Calculated properties

PdV2Se2S4 [No. 12] / r2SCAN+rVV10 / minimum palladium–sulfur bond distance d_min 2.32 angstrom / minimum vanadium–sulfur bond distance d_min 2.36 angstrom / minimum palladium–selenium bond distance d_min 2.45 angstrom
C4H14N2O10Te2V2 [P-1] / r2SCAN+U+rVV10 / ΔE(VB1–VB2) 0.19 eV
CaHfAu2 [No. 123] / r²SCAN / minimum hafnium–gold bond distance d_min 2.87 angstrom / minimum calcium–gold bond distance d_min 3.23 angstrom
KNiRhF6 [No. 74] / r2SCAN+U / electron effective mass m* 3.40 m₀
SrRhGa4Ge2 [No. 123] / r²SCAN (remark: metallic, and in good metals electrons carry most of the heat) / bulk-to-shear modulus ratio 3.51 / longitudinal wave velocity 4.09 km/s / vt 1.86 km/s / mean acoustic wave velocity 2.09 km/s / Debye temperature θD 232 K / minimum phonon thermal conductivity 0.60 W/m·K
ScTi2Pt3 [No. 10] / r²SCAN / net magnetic moment μ 0.00 Bohr magnetons per atom
La6SnBi2Te3 [No. 12] / r2SCAN+rVV10 / plasma frequency 3.20 eV / rms electron group velocity at EF 6.13 ×10⁵ m/s / electrical resistivity times electron MFP 30.1 ×10⁻¹⁶ Ω m² / minimum unscreened plasma frequency 3.19 eV / largest principal plasma frequency 3.23 eV / ρλ product along the best axis 29.4 ×10⁻¹⁶ Ω m²
MgMnAl9 [No. 194] / r²SCAN / average atomic basin volume of magnesium from Bader analysis 10.0 Å³ / average atomic basin volume of manganese from Bader analysis 30.6 Å³ / average atomic basin volume of aluminum from Bader analysis 16.9 Å³
KYCu2O4 [No. 123] / r2SCAN+U / average atomic basin volume of potassium from Bader analysis 18.0 Å³ / average atomic basin volume of yttrium from Bader analysis 11.8 Å³ / average atomic basin volume of copper from Bader analysis 12.2 Å³ / average atomic basin volume of oxygen from Bader analysis 12.6 Å³
Sr3PdZn2 [No. 62] / r²SCAN / volume per atom 30.9 Å³/atom
Ti5PtSb3 [No. 193] / r²SCAN / bandgap calculated with spin–orbit coupling (SOC) 0.00 eV
Ti2Pd6Au [No. 12] / r²SCAN / electronic density of states at the Fermi level N(EF) 0.75 per eV per atom
Cs2Cd3F8 [No. 12] / r²SCAN / conduction-band density-of-states effective mass 0.58 m₀ / conduction band effective density of states Nc at room temperature 1.1e+19 cm⁻³ / energy distance from the lowest conduction band to the next 2.88 eV / effective mass (holes) 9.3 m₀ / effective hole mass for density of states calculations 9.8 m₀ / effective valence band density of states (300 K) 7.7e+20 cm⁻³
Ca8Mg2Ag [No. 12] / r²SCAN / bulk modulus 22 GPa
La6RuRh2Ir [R3] / r²SCAN / zz component of the Ru electric-field-gradient tensor in its principal axis system -5.74 ×10²¹ V/m² / ruthenium electric field gradient (EFG) asymmetry parameter 0.00 / unsigned quadrupole coupling constant (QCC) of Ru 63.9 MHz / highest nuclear quadrupole resonance frequency of ruthenium 19.2 MHz
Na2LaSmS4 [P2/m] / r²SCAN / ΔE(VB1–VB2) 0.00 eV
C16H11BrO2 [No. 2] / r2SCAN+rVV10 / number of 2p electrons per carbon atom in filled states 2.8 / normalized first moment of the occupied C 2p projected density of states about the VBM -5.10 eV / number of 1s electrons per hydrogen atom in filled states 0.7 / normalized first moment of the occupied H 1s projected density of states about the VBM -5.92 eV / number of 2p electrons per oxygen atom in filled states 4.5 / normalized first moment of the occupied O 2p projected density of states about the VBM -4.55 eV
VMo [No. 65] / r²SCAN / calculated electronic band gap 0.00 eV
CaLaSi [No. 62] / r²SCAN / slope of ln(magnetic moment) vs. ln(volume) 0.59 / K 48.5 GPa
In2TeSe2 [No. 109] / GW (G0W0@r2SCAN) / calculated electronic band gap 2.65 eV
In5S5Br [No. 31] / r²SCAN / electron effective mass along [100] 0.36 m₀ / electron effective mass along c 0.60 m₀ / electron mass parallel to the b-axis 1.0 m₀
BiZrSbO6 [No. 163] / HSE / calculated electronic band gap 3.42 eV
NaCaBeF5 [No. 15] / r²SCAN / convex hull distance ΔE_hull 63 meV/atom / cohesive energy of the solid 5.04 eV atom⁻¹ / density 2.56 g/cm3
SrCu2Se2 [P-3m1] / r2SCAN shifted to the HSE06 gap / calculated onset–gap separation (E_onset − E_gap) 0.05 eV / optical absorption edge at 10 μm⁻¹ (direct transitions only) 2.96 eV / optical absorption coefficient for vertical transitions at a wavelength of 589 nm 3.8 per μm / η_max of an ideal 0.5 μm thick solar cell (direct transitions only) 27.1 %
RbFeSeS [C2/m] / r2SCAN+rVV10 / convex hull distance ΔE_hull 2 meV/atom / cohesive energy of the solid 3.87 eV atom⁻¹ / density 3.83 g/cm3
C8H20F4O4Te [P21] / r2SCAN+rVV10 shifted to the HSE06 gap / real part of the refractive index for E ∥ b at 589 nm 1.55 / refractive index n at 8° from [100] (λ = 589 nm) 1.56 / index of refraction at 589 nm almost perpendicular to the ab-plane 1.58
Sc3CSbN [No. 164] / r²SCAN / calculated electronic band gap 0.00 eV
NaV3Cl8 [No. 166] / r2SCAN+U+rVV10 / formation energy per atom -1.65 eV atom⁻¹
Bi2OSe2 [No. 72] / HSE / calculated electronic band gap 1.66 eV
LiEu3SiO4Cl3 [No. 53], 151Eu Mössbauer effect / r²SCAN / mean IS (vs. EuF3) -13.9 mm/s
TiNb2Sn [No. 40], 119Sn Mössbauer effect / r²SCAN / isomer shift (IS) at the Sn site relative to CaSnO3 or SnO2 1.43 mm/s / Sn Mössbauer ΔEQ 0.07 mm/s
Mg2MnSc2S6 [No. 12] / r²SCAN / electron effective mass at 2° from [101] 0.54 m₀ / electron mass parallel to the b-axis 0.62 m₀ / electron effective mass at 2° from [10−1] 2.0 m₀